crystal & space group & case & theory & remark & result \\
\hline
ordered VSnS₀.₅Se₃.₅ & Cm & - & LDA & - & mean density of states in a window of roughly ±0.4 eV centred on EF 0.660 states/eV per atom; electron spin polarization in an energy window around EF 35.02 %; maximum atom-resolved spin moment 0.772 μ_B \\
BaV2F12 & P1 & sheet, 1 layer & HSE06+D3(BJ) & - & theoretical lowest direct bandgap 4.989 eV \\
Pd6Ga8Al & R-3 & (0001) surface, 10.3 Å film & BLYP & doubtful & mean density of states in a window of roughly ±0.2 eV centred on EF 0.440 states/eV per atom \\
Ni₃Ge₂ & R3̄m & (0001) surface, 18.3 Å thick & PBEsol+DMFT & - & maximum PM-phase persistent d-shell moment 0.081 μ_B; maximum equal-time d-shell moment 1.004 μ_B; mass enhancement m*/m 1.321 \\
hexagonal FeGe & P6/mmm & (101̄1) surface, 7.7 Å thick & PBEsol & - & mean density of states in a window of roughly ±0.2 eV centred on EF 0.862 states/eV per atom; electron spin polarization in an energy window around EF -39.29 %; maximum atom-resolved spin moment 1.581 μ_B \\
ZrNb₅N₆ & R32 & neutral nitrogen vacancy, 48 atoms per supercell & r²SCAN & - & mean density of states in a window of roughly ±0.4 eV centred on EF 0.301 states/eV per atom \\
Mg₅Ag₆Al & C2/m & - & r2SCAN+D3(BJ)-ATM & - & mean density of states in a window of roughly ±0.4 eV centred on EF 0.252 states/eV per atom \\
beta-Ge3N4 & P63/m & Mg substituting for Ge, 1 in 12 & MVS & - & total magnetic moment per cell 1.997 μ_B; maximum atom-resolved spin moment 0.504 μ_B \\